Calculated properties

orthorhombic MnCo4Al2Ga (#47) was studied in r2SCAN+rVV10 (remark: doubtful), where its magnetization M equals 0.60 Bohr magnetons per atom. TiTa4Fe5 (P4/mmm) was studied in DFT (r2SCAN) (remark: doubtful), where its magnetization M equals 0.53 Bohr magnetons per atom. LiLu2FeO6 (R-3) (spins up-up-down) was studied in DFT-PBEsol, where its magnetization M equals 0.10 Bohr magnetons per atom. Within rev-vdW-DF2, ZrNbMn4 (F-43m) (spins parallel) is found to have a magnetization M of 0.46 Bohr magnetons per atom.